First-principles data

When ordered Sb2S0.5Se2.5 (space group No. 12) (-2.4% biaxial strain parallel to (001)) is calculated with DFT-PBEsol, the density of states within about 0.2 eV of the Fermi level is 0.221 states/eV per atom, the energy relative to the unstrained cell is 7.290 meV/atom and the mean in-plane stress, positive in tension is -1.710 GPa.

When ordered ScSn0.75Ge0.25 (space group No. 25) is calculated with r²SCAN-L, the density of states within about 0.2 eV of the Fermi level is 0.583 states/eV per atom.

When CuIn2Bi (space group No. 160) is calculated with SCAN, the density of states within about 0.2 eV of the Fermi level is 0.423 states/eV per atom and the mean Fermi velocity is 9.278 10⁵ m/s.

When CaAg2Ge2 (space group I4/mmm) is calculated with DFT-r2SCAN, the density of states within about 0.2 eV of the Fermi level is 0.282 states/eV per atom.

We ran DFT (LDA) on AgSn (space group R-3m) and found that its density of states within about 0.2 eV of the Fermi level is 0.317 states/eV per atom, its mean Fermi velocity is 13.08 10⁵ m/s and its energy relative to the CsCl type structure is -60.51 meV/atom.

We ran DFT-HSE06 on tetragonal dichromium boride and found that its density of states within about 0.2 eV of the Fermi level is 0.374 states/eV per atom.

When In3PBi2 (space group P4/mmm) is calculated with OFR2, the density of states within about 0.2 eV of the Fermi level is 0.530 states/eV per atom.

We ran mBEEF on TiPtCoCu (space group No. 47) and found that its density of states within about 0.2 eV of the Fermi level is 0.264 states/eV per atom and its mean Fermi velocity is 3.545 10⁵ m/s.

When HfNi2Zn (space group No. 123) is calculated with MS0, the density of states within about 0.2 eV of the Fermi level is 0.620 states/eV per atom and the mean Fermi velocity is 4.154 10⁵ m/s.

We ran SCAN on NbMoN2 (space group No. 51) and found that its density of states within about 0.2 eV of the Fermi level is 0.441 states/eV per atom.

When WNi3 (space group P4/mmm) is calculated with BEEF-vdW, the density of states within about 0.2 eV of the Fermi level is 1.427 states/eV per atom and the mean Fermi velocity is 2.377 10⁵ m/s.

When YSc2InN (space group P4/mmm) (-1.5% biaxial strain in the (100) plane) is calculated with OFR2, the density of states within about 0.2 eV of the Fermi level is 0.456 states/eV per atom, the energy relative to the unstrained cell is 6.713 meV/atom and the mean in-plane stress, positive in tension is -3.707 GPa.

We ran WC on IrCo3 (space group No. 221) (remark: doubtful) and found that its density of states within about 0.2 eV of the Fermi level is 1.560 states/eV per atom and its spin polarisation near the Fermi level is -28.79 %.

We ran DFT-r2SCAN on MnBGe (space group No. 11) (lattice parameters set to MnBSi values) and found that its density of states within about 0.2 eV of the Fermi level is 0.170 states/eV per atom.

We ran DFT-r2SCAN on Co3AgAl3 (space group I4mm) and found that its density of states within about 0.2 eV of the Fermi level is 0.647 states/eV per atom, its spin polarisation near the Fermi level is -47.54 % and its largest spin moment on one atom is 2.044 μB.

When MnRuSi2 (space group P21) (on the lattice of MnFeSi2) is calculated with DFT-PBEsol, the density of states within about 0.2 eV of the Fermi level is 0.676 states/eV per atom, the spin polarisation near the Fermi level is -11.66 % and the largest spin moment on one atom is 0.357 μB.

We ran DFT-HSE06 on ordered Sr0.5Ca0.5Sn2 (space group No. 10) (remark: doubtful) and found that its density of states within about 0.2 eV of the Fermi level is 0.099 states/eV per atom.

We ran DFT-r2SCAN on Pb2BeZnSe4 (space group No. 47) and found that its density of states within about 0.2 eV of the Fermi level is 0.250 states/eV per atom.

When TaNbCo2Si4 (space group No. 115) (lattice parameters set to TaNbCo2Al4 values) is calculated with AM05, the density of states within about 0.2 eV of the Fermi level is 0.844 states/eV per atom.

We ran DFT-r2SCAN on PuS (space group P63/mmc) (started as NiAs type) and found that its density of states within about 0.2 eV of the Fermi level is 1.230 states/eV per atom, its mean Fermi velocity is 1.057 10⁵ m/s, its spin polarisation near the Fermi level is 86.64 %, its largest spin moment on one atom is 5.612 μB and its energy relative to the Pm-3m structure is 9.16 meV/atom.

We ran DFT-PBEsol on Ge3Si6C (space group No. 160) (-1% biaxial strain parallel to (0001)) and found that its density of states within about 0.2 eV of the Fermi level is 0.102 states/eV per atom, its energy relative to the unstrained cell is 2.337 meV/atom and its mean in-plane stress, positive in tension is -1.950 GPa.

We ran PBEsol+D3(BJ) on SrAu3Ga (space group No. 107) and found that its density of states within about 0.2 eV of the Fermi level is 0.422 states/eV per atom.

We ran DFT-PBEsol on BaCa2Cu2In2 (space group No. 166) and found that its density of states within about 0.2 eV of the Fermi level is 0.821 states/eV per atom.

When MnPt7 (space group No. 65) ((001) plane strained biaxially by +1.5%, remaining dimensions unchanged) is calculated with DFT-PBEsol, the density of states within about 0.2 eV of the Fermi level is 1.248 states/eV per atom, the spin polarisation near the Fermi level is 19.80 %, the largest spin moment on one atom is 3.704 μB, the energy relative to the unstrained cell is 10.89 meV/atom and the mean in-plane stress, positive in tension is 7.719 GPa.